r2SCAN meta-GGA predicts that K2Ba10Ca2Ni7O27 (space group No. 5) has a net magnetic moment μ of 0.1 Bohr magnetons per atom.

r2SCAN+U gives ZnNi3O4 (space group No. 164) a net magnetic moment μ of 0.0 Bohr magnetons per atom.

r2SCAN+rVV10 predicts that Ca5P3 (space group No. 193) (remark: the magnetic order is undecided) has a net magnetic moment μ of 0.1 Bohr magnetons per atom.

r2SCAN meta-GGA gives fluorite-type magnesium fluoride a net magnetic moment μ of 0.0 Bohr magnetons per atom.